At the binary-encounter-Bethe (BEB) theory on G0W0 levels//ωB97X-D3(BJ) level, gaseous Se(NMe2)(OH) (name: (dimethylamido)(hydroxo)selenium) (remark: not checked against measurements) shows an electron-impact TICS at 70 eV of 14.7 Å², an electron-impact TICS at 100 eV of 14.2 Å², an electron-impact TICS at 200 eV of 11.3 Å², an electron-impact TICS at 500 eV of 6.62 Å² and an electron-impact TICS at 1000 eV of 4.01 Å².
According to HSE06 on r2SCAN geometries, a Zn atom (bonded to 4 O at 1.84 to 2.32 Å) in a-Ga-Zn-O (cation ratio Ga:Zn = 1:2) (defect-free, quenched sample 3) (remark: such values missed their lab check; a learned potential made the glass; the sign means little, as η is near 1) has a QCC C_Q for Zn-67 of -39.0 MHz.
According to DFT-r2SCAN, an In atom (bonded to 5 O; 3.05 Å from the defect) at interstitial H (charge -1; as H on metal; nearest metals Zn at 1.9 Å, In at 1.9 Å, In at 2.1 Å, In at 3.1 Å and In at 3.2 Å) in non-crystalline In–Ga–Zn oxide with [In]:[Ga]:[Zn] = 3:1:1 (remark: such values missed their lab check, which had only other elements; a learned potential made the glass; usually not the lowest form at this charge; includes a lasting rearrangement of the glass) has a ¹¹⁵In quadrupolar coupling constant C_Q of -273 MHz and an asymmetry parameter η of the electric field gradient tensor of 0.26.
According to r2SCAN+rVV10, pyridine adsorbed on hydroxylated tetragonal SrTiO3(001), SrO-ended, with 3.3 OH that bridge two Sr and 3.3 lattice OH per nm² (coverage 0.83 per nm², intact) (remark: the real surface's reconstruction is left out; the surface is metastable, as it has a lower form) has a d_min(N_ads-Sr_surf) of 2.83 Å.
According to HSE06-D3(BJ)//r2SCAN+rVV10, the etch step (*Ge)Ge(OH)3 + H2O(g) → *GeH + Ge(OH)4(g) (H2O breaking the last Ge-Ge back bond) on Ge(111) surface with each topmost Ge atom bonded to one H atom (1.25 nm² cell) (remark: not checked against measurements) has a ΔE_ads prior to reaction (< 0 when bound) of -0.48 eV, a relative energy of the separated products (separated reactants = 0) of 0.56 eV, an energy of reaction from infinitely separated reactants to surface-bound products prior to desorption of 0.22 eV and a desorption energy E_des of the volatile product of 0.33 eV.
At the LAK on r2SCAN geometries level, an O atom (bonded to 3 In and 1 Zn; 2.80 Å from the defect) at interstitial H (charge +1; as a hydroxyl; nearest metals Zn at 2.5 Å, In at 2.6 Å, In at 2.6 Å, Zn at 2.7 Å and In at 2.8 Å) in a-In-Zn-O (cation ratio In:Zn = 2:1) (remark: such values missed their lab check; a learned potential made the glass) shows an electric quadrupole coupling constant C_Q of the O-17 nucleus of -1.12 MHz.
According to LAK on r2SCAN geometries, an O atom (bonded to 1 In and 3 Zn; 3.54 Å from the defect) at interstitial H (charge +1; as a hydroxyl; nearest metals Zn at 2.3 Å, In at 2.5 Å, In at 2.5 Å, In at 2.7 Å and In at 2.8 Å) in a-In-Zn-O (cation ratio In:Zn = 1:3) (remark: such values missed their lab check; a learned potential made the glass) has an electric quadrupole coupling constant C_Q of the O-17 nucleus of -1.97 MHz.
According to DFT-r2SCAN, a P interstitial defect in TaN (tantalum nitride) (P6̄2m, #189) (another low site, P takes a site of N and pushes that atom out, P next to 5 Ta and 3 N, host N displaced off the lattice sites, 0.19 Å from the nearest ideal N site) (remark: rough, from a coarse k-mesh) has a V_rel of 17.7 Å^3.
At the G0W0@ωB97X-D3(BJ)//ωB97X-D3(BJ) level, gaseous Cr(CO)5(NH3) (name: amminepentacarbonylchromium) (remark: not checked against measurements) shows a BE of occupied level 7 (levels counted from the highest, degeneracies grouped) of 14.7 eV, a BE of occupied level 8 (levels counted from the highest, degeneracies grouped) of 15.2 eV, a BE of occupied level 9 (levels counted from the highest, degeneracies grouped) of 15.6 eV, a BE of occupied level 10 (levels counted from the highest, degeneracies grouped) of 16.2 eV, a BE of occupied level 11 (levels counted from the highest, degeneracies grouped) of 17.9 eV and a BE of occupied level 12 (levels counted from the highest, degeneracies grouped) of 18.1 eV.
At the rev-vdW-DF2 level, the band of the antisymmetric deformation of CH3 bonded to N (mixed with the antisymmetric deformation of CH3 bonded to C; 4 modes per cell) at the reacting site after the step N-H* + Mo(NtBu)2(NMe2)2 → N-Mo(NtBu)2(NMe2)* + HNMe2 on β-Si₃N₄(0001) surface terminated with 6.0 NH₂ and 6.0 NH per nm² (1.5 nm² cell) (remark: such values missed their lab check in r2SCAN+rVV10; the product may have lower forms) shows an intensity-weighted band center in the harmonic approximation of 1425 cm-1.
According to PBEsol ΔSCF on r2SCAN+rVV10 geometries, a C atom (in C12H29N3Ta; bonded to 2 H, N and C; one of 4 alike) of the adsorbed product of the step O-H* + Ta(NtBu)(NEt2)3 → O-Ta(NtBu)(NEt2)2* + HNEt2 on hydroxylated monoclinic HfO2(001), with 7.6 bridging OH per nm² (coverage 0.95 per nm²) (remark: not checked against measurements; the product may have lower forms) has a core-level C 1s binding-energy shift (relative to C bonded to 2 H, N and C in gaseous Ta(NtBu)(NEt2)3, a mean over 6 such atoms) of -0.50 eV.
According to LC-ωPBE-D3(BJ)/SMD//B3LYP-D4, the aqueous cleavage of the Si-O bond of Si(OH)3-OAs(OH)2 (a cluster model of arsenic-doped oxide) by HF with H3PO4 (3 further explicit waters, etchant at 1 mol/L, its parts already together, associative path) (remark: this method missed its lab check) has a Gibbs free energy of the product complex relative to the separated reactants at 25 °C of -3.3 kJ mol⁻¹.
According to transition-state theory on PBEsol, an adsorbed Ni monomer at a type-B step (triangular microfacet) on Hf(0001) (remark: the same calculation in r2SCAN+rVV10 missed its lab check on barriers) has a hop frequency per pathway for crossing the descending step at 25 °C of 2.5e-12 s⁻¹, a hop frequency per pathway for crossing the descending step at 100 °C of 1.7e-07 s⁻¹, a hop frequency per pathway for crossing the descending step at 250 °C of 0.059 s⁻¹ and a hop frequency per pathway for crossing the descending step at 400 °C of 69 s⁻¹.
According to a mean-field microkinetic model on optB88-vdW//rev-vdW-DF2 (worse than guessing on published processes), the Pt(CH₂CHCH₂)₂/Si₂H₆ thermal ALD process for PtSi on Si-terminated PtSi(011) (b < a < c) (doses: 10 Pa for 2 s then 100 Pa for 10 s, with 5 s purges) (remark: this model missed its lab check; growth from the precursor alone may be false; the model has no sink for the precursor's carbon, so any that stays limits growth; saturation is unsure, as dense layers rebuild the surface; no growth of PtSi; that may be false, as this functional puts deposition too far uphill; a gap in growth may be false, as a full layer can jam in the model) has a net Pt atom uptake per ALD cycle at 200 °C of 0.0053 atoms/nm² and a net Si atom uptake per ALD cycle at 200 °C of 0.0053 atoms/nm².
According to HISS, Al on Si's site next to As on Si's site in alpha-quartz SiO2 (P3221) (net spin 0 μB at charge 0 and 1 μB at charge -1) (remark: one charge is never the lowest (negative U); such values missed their lab check) has a vertical photoionization energy for electron emission from charge state -1 of 5.60 eV and a vertical photoluminescence energy for hole capture at charge -1 of 3.38 eV.
According to DFT-HSE06, an O vacancy with added NH near the interface of amorphous SiO2 on amorphous InGaZnO4 (0.7 Å into the amorphous InGaZnO4 from interface 2) (remark: one site in one model; a lower structure may be missing; not checked against measurements) has a passivation energy relative to N₂ and H₂ molecular reservoirs (negative = exothermic), EF at midgap of amorphous InGaZnO₄ of 1.15 eV and an energy of the passivation reaction with NH₃ that releases H₂ (negative = exothermic), EF at midgap of amorphous InGaZnO₄ of 2.26 eV.